compound  space group  functional  result
Zr6AuSb2  P-62m  r²SCAN  4d-projected local density of states at the Fermi level per eV per zirconium atom 0.79; 5d-projected local density of states at the Fermi level per eV per gold atom 0.13; 5s-projected local density of states at the Fermi level per eV per antimony atom 0.007; 5p-projected local density of states at the Fermi level per eV per antimony atom 0.074
In3Ga8Sn3  Immm  r²SCAN  5s-projected local density of states at the Fermi level per eV per indium atom 0.13; 5p-projected local density of states at the Fermi level per eV per indium atom 0.28; 4s-projected local density of states at the Fermi level per eV per gallium atom 0.10; 4p-projected local density of states at the Fermi level per eV per gallium atom 0.26; 5s-projected local density of states at the Fermi level per eV per tin atom 0.090; 5p-projected local density of states at the Fermi level per eV per tin atom 0.38
Ca6CuN  C2/m  r²SCAN+rVV10  3d-projected local density of states at the Fermi level per eV per calcium atom 0.52; 3d-projected local density of states at the Fermi level per eV per copper atom 0.024; 2p-projected local density of states at the Fermi level per eV per nitrogen atom 0.16
Ba8P5  C2/m  r²SCAN+rVV10  5d-projected local density of states at the Fermi level per eV per barium atom 0.17; 3p-projected local density of states at the Fermi level per eV per phosphorus atom 0.089
Cu4AgZn5  P4/mmm  r²SCAN  3d-projected local density of states at the Fermi level per eV per copper atom 0.069; 4d-projected local density of states at the Fermi level per eV per silver atom 0.037; 3d-projected local density of states at the Fermi level per eV per zinc atom 0.006
AuSnGeTe3  P21/m  r²SCAN+rVV10  5p-projected local density of states at the Fermi level per eV per tellurium atom 0.43
NbV3Ru4  P4/mmm  r²SCAN  4d-projected local density of states at the Fermi level per eV per niobium atom 0.58; 3d-projected local density of states at the Fermi level per eV per vanadium atom 1.22; 4d-projected local density of states at the Fermi level per eV per ruthenium atom 0.47
Ba3TaAs4  Pnma  r²SCAN+rVV10  5d-projected local density of states at the Fermi level per eV per barium atom 0.056; 5d-projected local density of states at the Fermi level per eV per tantalum atom 0.24; 4s-projected local density of states at the Fermi level per eV per arsenic atom 0.012; 4p-projected local density of states at the Fermi level per eV per arsenic atom 0.14
Ca2MgAu4Sn3  P-4m2  r²SCAN  3d-projected local density of states at the Fermi level per eV per calcium atom 0.45; 5d-projected local density of states at the Fermi level per eV per gold atom 0.094; 5s-projected local density of states at the Fermi level per eV per tin atom 0.037; 5p-projected local density of states at the Fermi level per eV per tin atom 0.53
Sc5Sn2As  I4/mcm  r²SCAN  3d-projected local density of states at the Fermi level per eV per scandium atom 1.07; 5s-projected local density of states at the Fermi level per eV per tin atom 0.009; 5p-projected local density of states at the Fermi level per eV per tin atom 0.20; 4s-projected local density of states at the Fermi level per eV per arsenic atom 0.005; 4p-projected local density of states at the Fermi level per eV per arsenic atom 0.057
Ba8RhCu2  C2/m  r²SCAN+rVV10  5d-projected local density of states at the Fermi level per eV per barium atom 0.62; 4d-projected local density of states at the Fermi level per eV per rhodium atom 0.10; 3d-projected local density of states at the Fermi level per eV per copper atom 0.033
Sr2GaSbAs  P21/m  r²SCAN+rVV10  4p-projected local density of states at the Fermi level per eV per arsenic atom 0.22
CaMgAg4Zn2  R-3m  r²SCAN  3d-projected local density of states at the Fermi level per eV per calcium atom 0.45; 4d-projected local density of states at the Fermi level per eV per silver atom 0.029; 3d-projected local density of states at the Fermi level per eV per zinc atom 0.005
ScZn3  Fm-3m  r²SCAN  3d-projected local density of states at the Fermi level per eV per scandium atom 0.65; 3d-projected local density of states at the Fermi level per eV per zinc atom 0.008
BaAu11  I41/amd  r²SCAN  5d-projected local density of states at the Fermi level per eV per barium atom 0.38; 5d-projected local density of states at the Fermi level per eV per gold atom 0.085
BaAuGeTe3  P21/m  r²SCAN+rVV10  5d-projected local density of states at the Fermi level per eV per barium atom 0.21; 5d-projected local density of states at the Fermi level per eV per gold atom 0.23; 4s-projected local density of states at the Fermi level per eV per germanium atom 0.49; 4p-projected local density of states at the Fermi level per eV per germanium atom 0.072; 5s-projected local density of states at the Fermi level per eV per tellurium atom 0.006; 5p-projected local density of states at the Fermi level per eV per tellurium atom 0.71